Relaxed structures from a DFT study of the reaction O-Hf(NMe2)3* + OH → O-Hf(NMe2)2(OH)* + NMe2 (ligand's substitution by a radical; following O-H* + Hf(NMe2)4 → O-Hf(NMe2)3* + HNMe2; the grafted Hf is bonded to two O of the surface) on hydroxylated monoclinic HfO2(-111), with 2.3 terminal OH and 2.3 bridging OH per nm²

They can include metastable forms and reference structures, such as a clean host or a free molecule. Learned potentials proposed many of the starting structures, and made any amorphous part.

A slab (C6H30Hf37N3O79, net moment 1 μB), relaxed in r2SCAN+rVV10 with the first 45 atoms held:
155
Lattice="11.8704 0 0 -4.9449 11.0328 0 0 0 30" pbc="T T F"
H 5.751 0.775 6.004
H 0.148 4.439 6
H 6.411 8.122 6.001
O 6.536 0.742 6.556
O 0.933 4.409 6.553
O 7.196 8.091 6.554
H 7.313 2.317 6.789
H 1.708 5.995 6.787
H -3.897 9.674 6.787
O 7.827 3.063 7.194
O 2.221 6.74 7.193
O -3.384 10.418 7.194
O 10.59 0.437 7.717
O 4.985 4.115 7.717
O -0.62 7.793 7.717
O 4.18 0.523 7.891
O -1.425 4.201 7.891
O 4.84 7.878 7.891
O 1.743 1.992 8.309
Hf 9.5 2.307 8.263
O 8.008 5.67 8.308
Hf 3.895 5.984 8.263
O 2.403 9.348 8.307
Hf -1.71 9.662 8.263
Hf 6.26 0.164 8.485
O 8.253 0.694 8.528
Hf 3.756 2.563 8.468
Hf 0.655 3.841 8.484
O 2.648 4.372 8.528
Hf -1.849 6.241 8.467
Hf 6.92 7.519 8.484
O -2.957 8.05 8.527
Hf 4.416 9.918 8.467
Hf 0.508 0.409 8.787
Hf 6.774 4.087 8.787
Hf 1.168 7.764 8.787
O 5.817 2.116 9.188
O 0.213 5.793 9.187
O 6.478 9.47 9.187
O -0.556 2.245 9.378
O 5.71 5.923 9.378
O 0.104 9.6 9.378
O 8.502 3.201 9.728
O 2.897 6.879 9.728
O -2.708 10.556 9.728
O 3.693 2.754 10.431
O -1.909 6.451 10.441
O 4.363 10.117 10.431
O 6.606 0.145 10.787
O 1.005 3.824 10.79
O 7.286 7.507 10.806
O 0.209 0.294 10.939
O 6.472 3.979 10.935
O 0.864 7.659 10.946
Hf 5.492 1.974 11.289
Hf -0.131 5.668 11.322
Hf 6.158 9.328 11.293
Hf -0.267 2.276 11.538
Hf 6.001 5.96 11.536
O 4.226 0.412 11.635
O -1.385 4.082 11.608
O 4.885 7.771 11.61
Hf 0.387 9.633 11.592
O 9.626 1.677 11.668
Hf 8.512 3.487 11.746
O 4.018 5.364 11.661
Hf 2.901 7.177 11.742
O -1.587 9.032 11.691
Hf -2.687 10.847 11.751
Hf 8.358 0.119 11.971
Hf 2.754 3.805 11.965
Hf -2.814 7.45 12.027
O 2.431 9.16 12.346
O 1.774 1.785 12.356
O 8.038 5.463 12.36
O 7.226 1.945 12.498
O 1.629 5.636 12.505
O -3.963 9.312 12.526
O 4.556 3.017 12.83
O 5.209 10.36 12.835
O -1.065 6.64 12.893
O -0.275 2.547 13.57
O 5.981 6.209 13.566
O 0.349 9.853 13.629
O 8.798 3.484 13.899
O 3.208 7.199 13.899
O 2.42 3.682 14.048
O -2.383 10.886 13.972
O -3.181 7.331 14.139
O 3.096 11.027 14.071
Hf 1.475 1.695 14.496
Hf 7.732 5.34 14.482
Hf 2.112 9.035 14.484
O 6.249 8.748 14.711
Hf -3.652 9.306 14.748
O 5.589 1.419 14.772
Hf 7.588 1.925 14.799
Hf 4.496 3.255 14.782
O 0 5.045 14.824
Hf 1.982 5.606 14.784
Hf 5.139 10.566 14.793
O 0.225 0.107 14.966
Hf -1.27 3.439 15.038
O 6.512 3.779 15.005
Hf -1.111 6.836 14.977
Hf 4.991 7.156 15.009
O 0.923 7.434 14.999
Hf -0.605 10.906 15.163
O 9.663 1.559 15.427
O 4.065 5.265 15.404
O 9.482 5.249 15.543
O -1.577 8.883 15.497
O 3.252 1.776 15.553
O 3.932 9.013 15.563
O 0.422 2.684 16.107
O 6.672 6.39 16.103
O 1.201 10.083 16.054
H 0.955 3.433 16.482
H 7.19 7.128 16.478
H 1.686 10.82 16.504
O 1.788 4.96 16.728
O -3.866 8.887 16.748
O 7.33 1.383 16.754
H 8.156 1.343 17.243
H 2.644 4.876 17.158
O -1.21 10.688 17.192
N -0.969 6.989 17.347
H 0.453 8.588 17.391
H -0.5 4.945 17.643
Hf -2.19 8.826 17.634
H 3.465 0.437 17.682
H 1.135 7.002 17.698
C 0.253 7.625 17.875
H -2.203 5.384 17.953
C -1.171 5.713 18.047
H 6.75 7.92 18.498
H -4.633 10.377 18.935
H 0.186 7.772 18.97
H -0.926 5.803 19.11
N -3.187 7.645 19.247
C 7.256 7.47 19.348
H 7.007 6.398 19.37
N -2.615 10.09 19.38
C -3.917 10.592 19.728
H 1.056 0.648 19.882
H -0.655 9.964 20.119
H 6.857 7.91 20.275
C -1.638 10.352 20.401
C -2.552 7.275 20.485
H -1.477 7.46 20.461
H 3.418 0.401 20.575
H -2.704 6.208 20.701
H -4.29 10.15 20.669
H -2.975 7.834 21.335
H -1.918 9.909 21.371

A slab (C4H24Hf37N2O79), relaxed in r2SCAN+rVV10 with the first 45 atoms held:
146
Lattice="11.8704 0 0 -4.9449 11.0328 0 0 0 30" pbc="T T F"
H 5.751 0.775 6.004
H 0.148 4.439 6
H 6.411 8.122 6.001
O 6.536 0.742 6.556
O 0.933 4.409 6.553
O 7.196 8.091 6.554
H 7.313 2.317 6.789
H 1.708 5.995 6.787
H -3.897 9.674 6.787
O 7.827 3.063 7.194
O 2.221 6.74 7.193
O -3.384 10.418 7.194
O 10.59 0.437 7.717
O 4.985 4.115 7.717
O -0.62 7.793 7.717
O 4.18 0.523 7.891
O -1.425 4.201 7.891
O 4.84 7.878 7.891
O 1.743 1.992 8.309
Hf 9.5 2.307 8.263
O 8.008 5.67 8.308
Hf 3.895 5.984 8.263
O 2.403 9.348 8.307
Hf -1.71 9.662 8.263
Hf 6.26 0.164 8.485
O 8.253 0.694 8.528
Hf 3.756 2.563 8.468
Hf 0.655 3.841 8.484
O 2.648 4.372 8.528
Hf -1.849 6.241 8.467
Hf 6.92 7.519 8.484
O -2.957 8.05 8.527
Hf 4.416 9.918 8.467
Hf 0.508 0.409 8.787
Hf 6.774 4.087 8.787
Hf 1.168 7.764 8.787
O 5.817 2.116 9.188
O 0.213 5.793 9.187
O 6.478 9.47 9.187
O -0.556 2.245 9.378
O 5.71 5.923 9.378
O 0.104 9.6 9.378
O 8.502 3.201 9.728
O 2.897 6.879 9.728
O -2.708 10.556 9.728
O 3.694 2.757 10.43
O -1.91 6.451 10.441
O 4.364 10.118 10.433
O 6.607 0.145 10.786
O 1.004 3.825 10.788
O 7.287 7.509 10.807
O 0.209 0.292 10.941
O 6.472 3.98 10.936
O 0.863 7.66 10.946
Hf 5.492 1.975 11.289
Hf -0.131 5.667 11.32
Hf 6.158 9.329 11.294
Hf -0.268 2.275 11.536
Hf 6.001 5.962 11.538
O 4.223 0.414 11.628
O -1.385 4.082 11.61
O 4.886 7.772 11.609
Hf 0.389 9.635 11.587
O 9.625 1.675 11.666
Hf 8.511 3.486 11.747
O 4.019 5.365 11.664
Hf 2.902 7.178 11.743
O -1.586 9.034 11.697
Hf -2.688 10.848 11.752
Hf 8.358 0.117 11.974
Hf 2.754 3.806 11.963
Hf -2.813 7.45 12.028
O 2.433 9.158 12.348
O 1.773 1.787 12.352
O 8.035 5.465 12.363
O 7.226 1.943 12.496
O 1.629 5.637 12.503
O -3.965 9.309 12.536
O 4.556 3.02 12.828
O 5.211 10.358 12.843
O -1.065 6.64 12.887
O -0.28 2.532 13.568
O 5.979 6.217 13.57
O 0.368 9.886 13.617
O 8.794 3.48 13.896
O 3.205 7.2 13.902
O 2.418 3.683 14.043
O -2.392 10.896 13.969
O -3.173 7.327 14.145
O 3.093 11.026 14.075
Hf 1.469 1.697 14.494
Hf 7.729 5.341 14.487
Hf 2.108 9.038 14.488
O 6.252 8.75 14.734
O 5.589 1.427 14.762
Hf 7.588 1.925 14.799
Hf 4.494 3.263 14.78
O -0.003 5.041 14.801
Hf 1.981 5.606 14.781
Hf -3.656 9.298 14.756
Hf 5.138 10.568 14.802
O 0.231 0.099 14.991
Hf -1.272 3.433 15.035
O 6.51 3.782 15.004
Hf -1.109 6.82 14.968
Hf 4.99 7.154 15.02
O 0.92 7.432 15.003
Hf -0.603 10.921 15.143
O 9.661 1.558 15.426
O 4.058 5.266 15.406
O -1.517 8.913 15.429
O 3.25 1.785 15.55
O 9.484 5.234 15.539
O 3.926 9.015 15.562
O 0.417 2.689 16.102
O 6.672 6.388 16.104
O 1.171 10.077 16.066
H 0.943 3.446 16.479
H 7.186 7.125 16.494
H 1.661 10.813 16.512
O 7.319 1.374 16.746
O 1.761 4.948 16.719
O -3.796 8.775 16.756
H 2.602 4.866 17.178
O -1.257 10.771 17.218
H 8.128 1.34 17.263
N -1.036 6.981 17.342
H 0.493 8.479 17.423
Hf -2.069 8.876 17.546
H 3.362 0.563 17.59
H 1.055 6.847 17.723
H -2.455 5.516 17.89
C 0.22 7.529 17.904
H -0.763 4.989 18.014
C -1.45 5.835 18.159
H 0.128 7.677 18.99
H -1.434 6.095 19.225
H 7.505 8.266 19.465
N -2.399 8.999 19.566
H -0.526 9.833 20.04
C -3.64 8.607 20.207
C -1.442 9.497 20.533
H -4.091 9.445 20.758
H -3.483 7.791 20.928
H -1.847 10.351 21.095
H -1.163 8.728 21.269

A slab (C4H24Hf37N2O79), relaxed in r2SCAN+rVV10 with the first 45 atoms held:
146
Lattice="11.8704 0 0 -4.9449 11.0328 0 0 0 27.5" pbc="T T F"
H 5.751 0.775 6.004
H 0.148 4.439 6
H 6.411 8.122 6.001
O 6.536 0.742 6.556
O 0.933 4.409 6.553
O 7.196 8.091 6.554
H 7.313 2.317 6.789
H 1.708 5.995 6.787
H -3.897 9.674 6.787
O 7.827 3.063 7.194
O 2.221 6.74 7.193
O -3.384 10.418 7.194
O 10.59 0.437 7.717
O 4.985 4.115 7.717
O -0.62 7.793 7.717
O 4.18 0.523 7.891
O -1.425 4.201 7.891
O 4.84 7.878 7.891
O 1.743 1.992 8.309
Hf 9.5 2.307 8.263
O 8.008 5.67 8.308
Hf 3.895 5.984 8.263
O 2.403 9.348 8.307
Hf -1.71 9.662 8.263
Hf 6.26 0.164 8.485
O 8.253 0.694 8.528
Hf 3.756 2.563 8.468
Hf 0.655 3.841 8.484
O 2.648 4.372 8.528
Hf -1.849 6.241 8.467
Hf 6.92 7.519 8.484
O -2.957 8.05 8.527
Hf 4.416 9.918 8.467
Hf 0.508 0.409 8.787
Hf 6.774 4.087 8.787
Hf 1.168 7.764 8.787
O 5.817 2.116 9.188
O 0.213 5.793 9.187
O 6.478 9.47 9.187
O -0.556 2.245 9.378
O 5.71 5.923 9.378
O 0.104 9.6 9.378
O 8.502 3.201 9.728
O 2.897 6.879 9.728
O -2.708 10.556 9.728
O 3.694 2.757 10.43
O -1.91 6.451 10.441
O 4.364 10.118 10.433
O 6.607 0.145 10.786
O 1.004 3.825 10.788
O 7.287 7.509 10.807
O 0.209 0.292 10.941
O 6.472 3.98 10.935
O 0.863 7.66 10.946
Hf 5.492 1.975 11.289
Hf -0.131 5.667 11.32
Hf 6.158 9.329 11.295
Hf -0.268 2.275 11.536
Hf 6.001 5.962 11.538
O 4.223 0.414 11.628
O -1.385 4.082 11.61
O 4.886 7.772 11.609
Hf 0.389 9.634 11.587
O 9.625 1.675 11.665
Hf 8.511 3.486 11.747
O 4.019 5.365 11.663
Hf 2.902 7.178 11.743
O -1.586 9.034 11.696
Hf -2.688 10.847 11.752
Hf 8.358 0.117 11.974
Hf 2.754 3.806 11.963
Hf -2.814 7.45 12.028
O 2.433 9.157 12.348
O 1.773 1.787 12.352
O 8.035 5.465 12.363
O 7.226 1.943 12.496
O 1.629 5.637 12.503
O -3.965 9.309 12.537
O 4.556 3.02 12.828
O 5.211 10.358 12.842
O -1.065 6.639 12.887
O -0.28 2.531 13.568
O 5.979 6.216 13.57
O 0.368 9.886 13.617
O 8.794 3.479 13.896
O 3.205 7.201 13.902
O 2.419 3.683 14.043
O -2.392 10.896 13.969
O -3.173 7.327 14.144
O 3.093 11.026 14.075
Hf 1.469 1.697 14.494
Hf 7.728 5.341 14.487
Hf 2.108 9.038 14.488
O 6.251 8.75 14.732
O 5.589 1.426 14.761
Hf 7.588 1.925 14.8
Hf 4.494 3.262 14.78
O -0.003 5.04 14.801
Hf 1.981 5.606 14.781
Hf -3.657 9.297 14.755
Hf 5.137 10.568 14.802
O 0.231 0.098 14.992
Hf -1.273 3.433 15.036
O 6.509 3.782 15.004
Hf -1.109 6.82 14.968
Hf 4.99 7.154 15.02
O 0.92 7.432 15.003
Hf -0.604 10.921 15.142
O 9.661 1.558 15.426
O 4.058 5.266 15.405
O -1.517 8.914 15.429
O 3.25 1.784 15.55
O 9.485 5.234 15.539
O 3.926 9.015 15.563
O 0.417 2.689 16.102
O 6.673 6.389 16.103
O 1.17 10.077 16.066
H 0.943 3.446 16.479
H 7.187 7.126 16.493
H 1.661 10.813 16.512
O 7.318 1.373 16.746
O 1.761 4.947 16.718
O -3.797 8.769 16.755
H 2.601 4.865 17.178
O -1.257 10.77 17.22
H 8.126 1.339 17.265
N -1.037 6.982 17.34
H 0.495 8.477 17.418
Hf -2.07 8.875 17.545
H 3.363 0.56 17.596
H 1.053 6.844 17.727
H -2.461 5.524 17.891
C 0.219 7.529 17.903
H -0.771 4.99 18.015
C -1.455 5.839 18.16
H 0.125 7.683 18.987
H -1.437 6.101 19.225
H 7.537 8.18 19.462
N -2.395 8.986 19.566
H -0.548 9.874 20.043
C -3.62 8.543 20.206
C -1.451 9.502 20.536
H -4.101 9.359 20.764
H -3.431 7.727 20.919
H -1.881 10.335 21.111
H -1.145 8.733 21.261

A slab (C4H24Hf37N2O79), relaxed in r2SCAN+rVV10 with the first 45 atoms held:
146
Lattice="11.8704 0 0 -4.9449 11.0328 0 0 0 27.5" pbc="T T F"
H 5.751 0.775 6.004
H 0.148 4.439 6
H 6.411 8.122 6.001
O 6.536 0.742 6.556
O 0.933 4.409 6.553
O 7.196 8.091 6.554
H 7.313 2.317 6.789
H 1.708 5.995 6.787
H -3.897 9.674 6.787
O 7.827 3.063 7.194
O 2.221 6.74 7.193
O -3.384 10.418 7.194
O 10.59 0.437 7.717
O 4.985 4.115 7.717
O -0.62 7.793 7.717
O 4.18 0.523 7.891
O -1.425 4.201 7.891
O 4.84 7.878 7.891
O 1.743 1.992 8.309
Hf 9.5 2.307 8.263
O 8.008 5.67 8.308
Hf 3.895 5.984 8.263
O 2.403 9.348 8.307
Hf -1.71 9.662 8.263
Hf 6.26 0.164 8.485
O 8.253 0.694 8.528
Hf 3.756 2.563 8.468
Hf 0.655 3.841 8.484
O 2.648 4.372 8.528
Hf -1.849 6.241 8.467
Hf 6.92 7.519 8.484
O -2.957 8.05 8.527
Hf 4.416 9.918 8.467
Hf 0.508 0.409 8.787
Hf 6.774 4.087 8.787
Hf 1.168 7.764 8.787
O 5.817 2.116 9.188
O 0.213 5.793 9.187
O 6.478 9.47 9.187
O -0.556 2.245 9.378
O 5.71 5.923 9.378
O 0.104 9.6 9.378
O 8.502 3.201 9.728
O 2.897 6.879 9.728
O -2.708 10.556 9.728
O 3.694 2.757 10.43
O -1.91 6.451 10.441
O 4.364 10.118 10.433
O 6.607 0.145 10.786
O 1.004 3.825 10.788
O 7.287 7.509 10.806
O 0.209 0.292 10.941
O 6.472 3.98 10.936
O 0.863 7.66 10.946
Hf 5.492 1.975 11.289
Hf -0.131 5.667 11.32
Hf 6.158 9.329 11.295
Hf -0.268 2.275 11.536
Hf 6.001 5.962 11.538
O 4.223 0.414 11.628
O -1.385 4.082 11.61
O 4.886 7.772 11.609
Hf 0.389 9.635 11.587
O 9.625 1.675 11.666
Hf 8.511 3.486 11.747
O 4.019 5.365 11.664
Hf 2.902 7.178 11.743
O -1.586 9.034 11.696
Hf -2.688 10.848 11.752
Hf 8.358 0.117 11.974
Hf 2.754 3.806 11.963
Hf -2.813 7.45 12.028
O 2.433 9.158 12.348
O 1.773 1.787 12.352
O 8.035 5.465 12.363
O 7.226 1.943 12.496
O 1.629 5.637 12.503
O -3.965 9.308 12.537
O 4.555 3.02 12.828
O 5.211 10.358 12.842
O -1.065 6.639 12.887
O -0.28 2.531 13.568
O 5.978 6.216 13.569
O 0.368 9.886 13.617
O 8.794 3.479 13.896
O 3.205 7.2 13.902
O 2.418 3.683 14.043
O -2.392 10.896 13.969
O -3.173 7.327 14.145
O 3.093 11.026 14.075
Hf 1.469 1.697 14.494
Hf 7.729 5.341 14.487
Hf 2.108 9.038 14.488
O 6.252 8.75 14.733
O 5.589 1.426 14.762
Hf 7.588 1.925 14.799
Hf 4.494 3.262 14.779
O -0.003 5.04 14.801
Hf 1.981 5.605 14.78
Hf -3.656 9.297 14.756
Hf 5.137 10.568 14.802
O 0.231 0.099 14.992
Hf -1.272 3.433 15.036
O 6.509 3.782 15.003
Hf -1.109 6.82 14.968
Hf 4.99 7.154 15.02
O 0.92 7.432 15.002
Hf -0.604 10.921 15.143
O 9.661 1.558 15.426
O 4.058 5.266 15.405
O -1.517 8.913 15.43
O 3.25 1.785 15.549
O 9.485 5.234 15.539
O 3.926 9.015 15.562
O 0.417 2.689 16.102
O 6.672 6.388 16.103
O 1.17 10.077 16.067
H 0.943 3.446 16.479
H 7.186 7.125 16.494
H 1.661 10.813 16.512
O 7.319 1.374 16.746
O 1.761 4.947 16.718
O -3.797 8.771 16.756
H 2.601 4.864 17.179
O -1.261 10.77 17.218
H 8.128 1.341 17.263
N -1.034 6.981 17.341
H 0.495 8.479 17.42
Hf -2.07 8.874 17.547
H 3.362 0.561 17.595
H 1.057 6.846 17.72
H -2.452 5.515 17.89
C 0.222 7.528 17.902
H -0.759 4.988 18.011
C -1.446 5.833 18.158
H 0.132 7.678 18.987
H -1.429 6.092 19.225
H 7.525 8.218 19.467
N -2.392 8.985 19.569
H -0.533 9.849 20.046
C -3.621 8.557 20.211
C -1.439 9.483 20.539
H -4.083 9.375 20.782
H -3.444 7.729 20.913
H -1.857 10.315 21.123
H -1.137 8.705 21.257

A slab (C4H24Hf37N2O79), relaxed in r2SCAN+rVV10 with the first 45 atoms held:
146
Lattice="11.8704 0 0 -4.9449 11.0328 0 0 0 27.5" pbc="T T F"
H 5.751 0.775 6.004
H 0.148 4.439 6
H 6.411 8.122 6.001
O 6.536 0.742 6.556
O 0.933 4.409 6.553
O 7.196 8.091 6.554
H 7.313 2.317 6.789
H 1.708 5.995 6.787
H -3.897 9.674 6.787
O 7.827 3.063 7.194
O 2.221 6.74 7.193
O -3.384 10.418 7.194
O 10.59 0.437 7.717
O 4.985 4.115 7.717
O -0.62 7.793 7.717
O 4.18 0.523 7.891
O -1.425 4.201 7.891
O 4.84 7.878 7.891
O 1.743 1.992 8.309
Hf 9.5 2.307 8.263
O 8.008 5.67 8.308
Hf 3.895 5.984 8.263
O 2.403 9.348 8.307
Hf -1.71 9.662 8.263
Hf 6.26 0.164 8.485
O 8.253 0.694 8.528
Hf 3.756 2.563 8.468
Hf 0.655 3.841 8.484
O 2.648 4.372 8.528
Hf -1.849 6.241 8.467
Hf 6.92 7.519 8.484
O -2.957 8.05 8.527
Hf 4.416 9.918 8.467
Hf 0.508 0.409 8.787
Hf 6.774 4.087 8.787
Hf 1.168 7.764 8.787
O 5.817 2.116 9.188
O 0.213 5.793 9.187
O 6.478 9.47 9.187
O -0.556 2.245 9.378
O 5.71 5.923 9.378
O 0.104 9.6 9.378
O 8.502 3.201 9.728
O 2.897 6.879 9.728
O -2.708 10.556 9.728
O 3.695 2.755 10.429
O -1.909 6.455 10.44
O 4.365 10.123 10.434
O 6.61 0.144 10.787
O 1.004 3.825 10.786
O 7.287 7.511 10.806
O 0.208 0.292 10.941
O 6.473 3.981 10.936
O 0.864 7.661 10.945
Hf 5.495 1.973 11.287
Hf -0.132 5.667 11.32
Hf 6.156 9.33 11.295
Hf -0.269 2.276 11.537
Hf 6.002 5.963 11.538
O 4.225 0.413 11.626
O -1.388 4.083 11.602
O 4.885 7.771 11.604
Hf 0.389 9.635 11.587
O 9.625 1.676 11.674
Hf 8.509 3.487 11.748
O 4.02 5.362 11.664
Hf 2.903 7.175 11.741
O -1.584 9.035 11.699
Hf -2.688 10.848 11.752
Hf 8.358 0.119 11.983
Hf 2.752 3.805 11.958
Hf -2.813 7.451 12.028
O 1.774 1.786 12.349
O 2.435 9.155 12.347
O 8.036 5.468 12.361
O 7.225 1.944 12.5
O 1.629 5.636 12.501
O -3.964 9.31 12.536
O 4.554 3.012 12.824
O 5.205 10.352 12.846
O -1.065 6.638 12.888
O -0.268 2.554 13.564
O 5.981 6.222 13.569
O 0.376 9.892 13.62
O 8.793 3.493 13.898
O 3.209 7.196 13.898
O 2.422 3.685 14.039
O -2.385 10.898 13.967
O -3.168 7.33 14.146
O 3.08 11.02 14.088
Hf 1.467 1.7 14.491
Hf 7.732 5.344 14.487
Hf 2.12 9.029 14.48
O 6.259 8.746 14.742
O 5.593 1.433 14.797
Hf 7.61 1.933 14.813
Hf 4.494 3.266 14.77
O -0.001 5.042 14.804
Hf 1.982 5.604 14.78
Hf -3.653 9.298 14.757
Hf 5.137 10.566 14.806
O 0.237 0.099 14.98
Hf -1.272 3.432 15.041
O 6.504 3.788 14.992
Hf -1.106 6.82 14.97
Hf 4.994 7.153 15.024
O 0.923 7.432 15.001
Hf -0.602 10.923 15.136
O 9.681 1.541 15.358
O 4.059 5.265 15.407
O -1.505 8.919 15.431
O 9.488 5.238 15.54
O 3.247 1.787 15.551
O 3.926 9.004 15.562
O 0.419 2.687 16.101
O 6.674 6.386 16.109
O 1.185 10.07 16.075
H 0.944 3.442 16.481
H 7.188 7.121 16.501
H 1.714 10.738 16.549
O 1.764 4.942 16.717
O 7.454 1.586 16.796
O -3.784 8.783 16.759
H 2.605 4.864 17.176
O -1.23 10.787 17.229
H 6.661 1.856 17.266
N -1.035 6.985 17.342
H 0.515 8.46 17.418
H 3.303 0.564 17.547
Hf -2.056 8.884 17.545
H 1.05 6.822 17.739
H -2.472 5.536 17.89
C 0.225 7.519 17.907
H -0.787 4.992 18.023
C -1.465 5.846 18.162
H 0.129 7.681 18.991
H -1.451 6.11 19.228
H 7.555 8.189 19.463
N -2.378 8.999 19.566
H -0.533 9.889 20.043
C -3.603 8.554 20.206
C -1.435 9.514 20.536
H -4.087 9.37 20.762
H -3.411 7.74 20.92
H -1.865 10.345 21.114
H -1.125 8.743 21.258
